Computed values

InP (indium phosphide), Be-H pair (Be$_\text{In}$–H$_\text{i}$), charge state 0, C_3v symmetry; r2SCAN (remark: further local modes may be missing); bond length H-P (at the defect, 64-site cell, one k-point) 1.417 Å; bond length Be-H (at the defect, 64-site cell, one k-point) 2.072 Å; net spin moment 0 μB